Q: What does a learned potential, on a structure that the potential relaxed and DFT didn't give for Li5O2F in P3m1?
A: The volume after relaxation with a machine-learning interatomic potential instead of DFT is 8.57 Å3/atom, the formation energy from a machine-learning potential on its own relaxed structure without DFT relaxation is -2.329 eV/atom and the MLP-predicted formation energy with respect to competing phases for a structure relaxed by the MLP only, without DFT is 45 meV atom⁻¹.